Crystal	Symmetry	System	Method	Result
tetragonal Zr2Pd2Ag	P4/mbm	-	r2SCAN	magnitude of the Pd quadrupole coupling constant 151 MHz; highest-frequency Pd NQR line 44.6 MHz; zz component of the Ag electric-field-gradient tensor in its principal axis system 9.54 ×10²¹ V/m²; η of the EFG at Ag 0.00
trigonal Ca2PdZn6	P-3m1	-	r2SCAN	mean Ca Bader volume 13.9 Å3; mean Pd Bader volume 24.5 Å3; mean Zn Bader volume 18.4 Å3
cubic NpAl2	Fd-3m	237Np Mössbauer effect	r2SCAN	isomeric shift of Np referred to NpAl2 1 mm/s
tetragonal Sn3PSe2	I4/mmm	-	r2SCAN+rVV10	C11 108 GPa; C12 67.3 GPa; C13 15.8 GPa; C33 110 GPa; C44 13.1 GPa; C66 50.8 GPa
orthorhombic Tb2GeB2O8	Pbcn	-	r2SCAN	modulus of rigidity 81.4 GPa; Young's modulus E 207 GPa; ν 0.27; density 6.59 g cm⁻³; inverse volume compressibility 146 GPa; elastic anisotropy (universal index) 0.23
tetragonal Mn2Ni4Zn2C	I4/mmm	-	r2SCAN	Fermi-level density of states 0.20 per eV per atom
triclinic C34H24F6MnN4O8	P-1	-	r2SCAN+rVV10	C 2p orbital occupancy per atom 2.4; C 2p-band center vs. VBM (occupied states) -6.35 eV; O 2p orbital occupancy per atom 4.7; O 2p-band center vs. VBM (occupied states) -5.34 eV; F 2p orbital occupancy per atom 5.0; F 2p-band center vs. VBM (occupied states) -7.39 eV
cubic La4O3N	Pm-3m	-	r2SCAN	calculated Eg 0.00 eV
CaMnNb2N4	Cmcm	-	r2SCAN	mean atoms-in-molecules (AIM) charge on Ca 1.48 e; mean atoms-in-molecules (AIM) charge on Mn 1.10 e; mean atoms-in-molecules (AIM) charge on Nb 2.05 e; mean atoms-in-molecules (AIM) charge on N -1.67 e
triclinic RbAg2MoBr8	P-1	-	r2SCAN+U+rVV10	zz component of the Mo electric-field-gradient tensor in its principal axis system 7.00 ×10²¹ V/m²; η of the EFG at Mo 0.20; magnitude of the Mo quadrupole coupling constant 3.73 MHz; highest-frequency Mo NQR line 1.11 MHz
monoclinic Mn3OF5	C2/m	-	r2SCAN+U	modulus of rigidity 36.4 GPa; Young's modulus E 98.3 GPa; ν 0.35; density 4.18 g cm⁻³; inverse volume compressibility 109 GPa; elastic anisotropy (universal index) 2.6
Y2Ag2USe6	P-1	-	HSE06	calculated Eg 2.16 eV
monoclinic La2Ru2Ga2B	C2/m	-	r2SCAN	modulus of rigidity 26.3 GPa; Young's modulus E 70.9 GPa; ν 0.35; density 7.50 g cm⁻³; inverse volume compressibility 66.6 GPa; elastic anisotropy (universal index) 2.9
orthorhombic Y3IrSn2	Pnma	119Sn Mössbauer effect	r2SCAN	average isomer shift relative to CaSnO3 or SnO2 1.75 mm/s
orthorhombic La2MnTaN5	Cmc21	-	r2SCAN	volume 13.8 Å³/atom
CsCoRhCl6	C2	-	r2SCAN+U+rVV10	E_f -1.24 eV per atom